Computed values

gaseous WMe3⁻, triplet, anion of: trimethyltungsten; B2GP-PLYP-D3(BJ)//ωB97X-D3(BJ); electronic energy of the quintet relative to the triplet: 0.24 eV
gaseous CrCl3⁺, triplet, cation of: chromium trichloride; ωB97M-V//ωB97X-D3(BJ); electronic energy of the quintet relative to the triplet: 0.62 eV
gaseous TaMe2⁻, triplet, anion of: dimethyltantalum; PBE0-D3(BJ)//ωB97X-D3(BJ) (remark: a ground state's spin is unsure); electronic energy of the quintet relative to the triplet: 0.20 eV
gaseous PdOCl⁺, triplet, cation of: chlorooxopalladium; ωB97M-V//ωB97X-D3(BJ) (remark: spin-contaminated); electronic energy of the quintet relative to the triplet: 0.15 eV
gaseous Nb(NH2)2⁻, triplet, anion of: diamidoniobium; r2SCAN-D4//ωB97X-D3(BJ); electronic energy of the quintet relative to the triplet: 0.00 eV
gaseous IrCl(NH2)⁺, triplet, cation of: amidochloroiridium; ωB97M-V//ωB97X-D3(BJ); electronic energy of the quintet relative to the triplet: 0.50 eV
gaseous OsBr3⁺, triplet, cation of: osmium tribromide; PBE0-D3(BJ)//ωB97X-D3(BJ); electronic energy of the quintet relative to the triplet: 0.32 eV
gaseous RhBr2⁺, triplet, cation of: rhodium dibromide; B2GP-PLYP-D3(BJ)//ωB97X-D3(BJ) (remark: a ground state's spin is unsure; spin-contaminated); electronic energy of the quintet relative to the triplet: 0.07 eV
gaseous RhOCl, name: chlorooxorhodium; r2SCAN-D4//ωB97X-D3(BJ); electronic energy of the quintet relative to the triplet: 0.33 eV
gaseous ReMe3, name: trimethylrhenium; B2GP-PLYP-D3(BJ)//ωB97X-D3(BJ); electronic energy of the quintet relative to the triplet: 0.51 eV
gaseous WCp⁻, triplet, anion of: (cyclopentadienyl)tungsten; r2SCAN-D4//ωB97X-D3(BJ) (remark: a ground state's spin is unsure); electronic energy of the quintet relative to the triplet: 0.26 eV; electronic energy of the septet relative to the triplet: 0.04 eV
gaseous RuI(CO)⁺, triplet, cation of: carbonyliodoruthenium; ωB97M-V//ωB97X-D3(BJ); electronic energy of the quintet relative to the triplet: 0.37 eV
gaseous V(OH)2⁻, triplet, anion of: dihydroxovanadium; PBE0-D3(BJ)//ωB97X-D3(BJ) (remark: a ground state's spin is unsure); electronic energy of the quintet relative to the triplet: -0.01 eV
gaseous Ta(SH)2⁻, triplet, anion of: bis(sulfanyl)tantalum; ωB97M-V//ωB97X-D3(BJ) (remark: a ground state's spin is unsure); electronic energy of the quintet relative to the triplet: 0.54 eV
gaseous RhF(OH)⁺, triplet, cation of: fluoro(hydroxo)rhodium; r2SCAN-D4//ωB97X-D3(BJ); electronic energy of the quintet relative to the triplet: 0.04 eV
gaseous MoO(OEt)⁻, triplet, anion of: ethoxooxomolybdenum; B2GP-PLYP-D3(BJ)//ωB97X-D3(BJ); electronic energy of the quintet relative to the triplet: 0.53 eV
gaseous WCl(OH), name: chloro(hydroxo)tungsten; PBE0-D3(BJ)//ωB97X-D3(BJ) (remark: a ground state's spin is unsure); electronic energy of the quintet relative to the triplet: -0.09 eV
gaseous CoF, name: cobalt monofluoride; PBE0-D3(BJ)//ωB97X-D3(BJ) (remark: a ground state's spin is unsure); electronic energy of the quintet relative to the triplet: 0.06 eV
gaseous RhClBr⁺, triplet, cation of: bromochlororhodium; PBE0-D3(BJ)//ωB97X-D3(BJ) (remark: a ground state's spin is unsure); electronic energy of the quintet relative to the triplet: -0.08 eV
gaseous Ru(O)H⁻, triplet, anion of: hydridooxoruthenium; PBE0-D3(BJ)//ωB97X-D3(BJ) (remark: a ground state's spin is unsure); electronic energy of the quintet relative to the triplet: 0.14 eV
gaseous RuH⁻, triplet, anion of: ruthenium monohydride; r2SCAN-D4//ωB97X-D3(BJ); electronic energy of the quintet relative to the triplet: 0.33 eV
gaseous Ru(MeCp)⁻, triplet, anion of: (methylcyclopentadienyl)ruthenium; B2GP-PLYP-D3(BJ)//ωB97X-D3(BJ) (remark: a ground state's spin is unsure); electronic energy of the quintet relative to the triplet: 0.21 eV
gaseous Fe(NO)⁺, triplet, cation of: nitrosyliron; ωB97M-V//ωB97X-D3(BJ) (remark: spin-contaminated); electronic energy of the quintet relative to the triplet: 0.53 eV